{"formula": "α-alumina", "case": "Os(Al), in its lowest form at each charge", "xc": "HSE06", "remark": "the supercell may bias an open shell's anisotropy; not checked against measurements", "change in formation energy per unit tensile biaxial strain in the (001) plane for charge state +1 with the Fermi level at the valence band maximum [meV/%]": -98, "minimum ∂E_form/∂ε over orientations, uniaxial tension along [100] with lateral relaxation, charge state +1, Fermi level at Ev [meV/%]": -43, "strain coefficient of the formation energy (tension positive) for uniaxial loading along [100] with free lateral relaxation, most positive over orientations, charge +1, Fermi level at EV [meV/%]": -18}
{"formula": "HfZrO4", "sg": "Pc", "case": "F on O's site next to Sc on Hf's site, an ordered alloy, in its lowest form at each charge", "xc": "HSEsol", "remark": "the supercell may bias an open shell's anisotropy; not checked against measurements", "change in formation energy per unit tensile biaxial strain in the (001) plane for charge state -1 with the Fermi level at the valence band maximum [meV/%]": -29, "slope of defect formation energy vs. tensile strain, uniaxial stress along [100], charge -1, Fermi level at the valence band edge [meV/%]": 30}
{"formula": "quartz (silica)", "sg": "P3221", "case": "(B(Si) + Hf(Si)) complex, in its lowest form at each charge", "xc": "DD-r2SCAN", "remark": "the supercell may bias an open shell's anisotropy; not checked against measurements", "dE_f/dε for biaxial strain in the (001) plane, tension positive, q = 0 [meV/%]": -31, "minimum ∂E_form/∂ε over orientations, uniaxial tension along [100] with lateral relaxation, charge state 0 [meV/%]": -47, "highest slope of formation energy vs. tensile strain among defect orientations, uniaxial stress along [100], charge 0 [meV/%]": 43}
{"formula": "HfO2 (hafnium oxide)", "sg": "Pca21", "case": "(C(O) + La(Hf)) complex, in its lowest form at each charge", "xc": "HSE06", "remark": "the supercell may bias an open shell's anisotropy; not checked against measurements", "dE_f/dε for biaxial strain in the (001) plane, tension positive, q = 0 [meV/%]": -259, "strain derivative of the defect formation energy under uniaxial tension along [100], charge state 0 [meV/%]": -138}